Task: estimate the r²SCAN result for a neutral selenium antisite on the silver site (site 1 of 2) in orthorhombic MgAg2TeSe4 in No. 74 (32-atom supercell) (remark: doubtful).
Answer: density of states within about 0.4 eV of the Fermi level 0.243 states/eV per atom